First-principles data

We ran r2SCAN on a Ga atom (with a share of the trapped electrons; neighbours O at 1.81, 1.86 and 1.92 Å; nearest metal In at 2.59 Å; 2.5 Å from the defect) at interstitial H (charge -1; as a hydroxyl; nearest metals Zn at 2.4 Å, Zn at 2.5 Å, Ga at 2.5 Å, Ga at 2.5 Å and In at 2.8 Å) in InGaZnO4 in the amorphous phase (remark: a learned potential made the glass; metals trap two of the electrons, and in HSE06 such forms are almost never as stable as charge +1) and found that its number of s electrons gained within the atom's sphere on introducing the defect is 0.08.